Computed values

- gaseous Co(SiH3), name: (silyl)cobalt: r2SCAN-D4//ωB97X-D3(BJ) (remark: not checked against measurements; the double hybrid and the other functionals disagree) EA_v 0.88 eV
- the gas-phase dissociative ionization e⁻ + C2H5Br → C2H5 + Br⁺ + 2 e⁻, parent molecule: bromoethane: PBE0-D3(BJ)//ωB97X-D3(BJ) thermochemical onset at 0 K 14.68 eV
- heterobilayer with SnSe2 on top of polar CuInP2Se6, commensurate √3×√3/1×1 stack, 30° relative rotation, matching strain applied to the polar layer, its dipole moment directed towards SnSe2, which faces its copper side: optB86b-vdW (remark: not checked against measurements) conduction band edge difference (SnSe2 minus polar layer) -0.091 eV, EC of SnSe2 relative to E_vac on the polar-layer side of the stack -5.439 eV
- aminated monoclinic HfO2(001) (bridging NH2: 3.8 nm⁻², bridging OH: 3.8 nm⁻²), Cl atom (in Cl3Hf; bonded to Hf, and to Hf of the surface; accepting an H bond from N) of the adsorbed product of the step N-H* + HfCl4 → N-HfCl3* + HCl, adsorbate coverage of 0.95 per nm²: r2SCAN+rVV10 (remark: the surface is metastable, as it has a lower form; the product may have lower forms) r(Cl-Hf) 2.51 Å, Cl(adsorbate)-Hf(surface) bond distance 2.78 Å, d(H···A) of the H-bond accepted from N 2.37 Å, Δz above the uppermost heavy atom of the adsorbate-free surface 1.2 Å
- HfN (space group Fm-3m), [100] tensile deformation with full transverse and shear relaxation: r²SCAN σ_true at 1% tensile strain 5.72 GPa, σ_true at 2.5% tensile strain 12.9 GPa, σ_true at 5% tensile strain 22.0 GPa, σ_true at 7.5% tensile strain 28.7 GPa
- transition state for diffusion of O into the Si-terminated tetragonal WSi2(112) surface, 1.2 × 10¹⁴ O atoms/cm², between the preferred adsorption site and the preferred site up to 2.15 Å below the surface: rev-vdW-DF2 height of the oxygen atom over the uppermost atoms of the pristine surface -0.70 Å, closest oxygen–silicon contact distance 1.79 Å, closest oxygen–tungsten contact distance 2.22 Å, q_Bader(O) -1.37 e
- α-quartz SiO2 (space group P3221), Zr on Si's site next to interstitial O, charge +2, spin 1, about C1 symmetry, nucleus: O with 2 Si at 1.62 Å, 2.85 Å from the atom with the most spin: r2SCAN on HSE06 geometries (remark: in a test radical the isotropic part was over 25% off the all-electron value) isotropic ¹⁷O hyperfine constant A_iso -3.06 MHz, ¹⁷O axial hyperfine parameter b with A∥ = a + 2b -1.50 MHz
- an extra W atom in amorphous Ta2N, relaxed from the largest voids, mean over sites: RPBE on r2SCAN geometries (remark: not checked against measurements; a learned potential made the glass; the glass settled further at some sites) solution energy referenced to bulk W 0.58 eV
- InP (space group F-43m), isotropic in-plane tensile strain, (110) orientation, out-of-plane lattice spacing optimized: r²SCAN length of the most stretched In–P bond at 0% biaxial strain 2.558 Å, length of the most stretched In–P bond at 0.8% biaxial strain 2.571 Å, length of the most stretched In–P bond at 2% biaxial strain 2.592 Å, length of the most stretched In–P bond at 4% biaxial strain 2.630 Å, length of the most stretched In–P bond at 6% biaxial strain 2.674 Å, length of the most stretched In–P bond at 8% biaxial strain 2.721 Å
- (0001)-oriented β-Si3N4 with 6.0 NH2 and 6.0 NH surface species per nm², band of the umbrella of CH3 bonded to Si (one mode per cell) at the reacting site after the step N-H* + SiMe2(NMe2)2 → N-SiMe(NMe2)2* + CH4, cell area 1.5 nm²: rev-vdW-DF2 (remark: not checked against measurements; the product may have lower forms) IIR per cell (E ⊥ surface) 5.2 km/mol
- gas-phase dissociation ZnMe2(py) → ZnMe(py) + CH3, py: pyridine: B2GP-PLYP-D3(BJ)//ωB97X-D3(BJ) (remark: not checked against measurements) ΔE_diss(0 K) 3.02 eV
- the aqueous cleavage of the Si-O bond of Si(NH2)(OH)2-OSiH3 (a cluster model of silicon oxynitride) by water, 3 further explicit waters, in pure water, associative path: ωB97M-V/SMD//B3LYP-D4 (remark: this method missed its lab check) reactant complex (RC) electronic energy relative to infinitely separated reactants -46.9 kJ/mol, electronic energy of TS1 (Si–O bond formation and 2 H transfers) relative to the separated reactants 7.9 kJ/mol, electronic energy of the intermediate (IM, adduct) relative to the separated-reactant asymptote -77.2 kJ/mol, Eel(TS2, Si–O cleavage) − Eel(separated reactants) 1.3 kJ/mol, electronic energy of the post-reaction complex with respect to the separated reactants -56.7 kJ/mol
- gaseous PH2(SH), name: (sulfanyl)phosphine: ωB97X-D3(BJ) P–H distance (center to ligand) 1.414 Å, phosphorus–sulfur distance 2.110 Å, angle between two P–H bonds 94 degrees, angle subtended at P by H and S 98 degrees
- an O vacancy near the interface of amorphous HfO2 on amorphous InGaZn4O7, 0.9 Å into the amorphous InGaZn4O7 from interface 2: TASK (remark: one site in one model; the same calculation in HSE06 missed its lab check) E(+1/0) − EV, with EV of amorphous InGaZn4O7 1.03 eV
- amorphous InGaZnO4 of low density (5.24 g/cm³), O atom (bonded to 1 In, 1 Ga and 1 Zn; 3.36 Å from the defect) at interstitial H (charge -1; as a hydroxyl; nearest metals Zn at 2.7 Å, In at 2.8 Å, Ga at 2.8 Å, In at 3.0 Å and Zn at 3.1 Å): r²SCAN (remark: such values missed their lab check; a learned potential made the glass; metals trap two of the electrons, and in HSE06 such forms are almost never as stable as charge +1; includes a lasting rearrangement of the glass) C_Q(¹⁷O) 5.55 MHz, asymmetry ηQ of the quadrupole coupling tensor 0.33
- FSG (SiOF) with 7 at.% F (modeled as Si36F8O68), reaction Si-O + H2O → Si-OH + H-O of one molecule with one Si-O bond, at the bond with the lowest TS energy found: rev-vdW-DF2 on r2SCAN+rVV10 geometries (remark: barely checked against measurements; the glass is a bond-switching model; probably about 0.2 eV too low, to judge by coupled cluster on molecules) activation energy relative to the molecule's lowest-energy state next to the bond 0.69 eV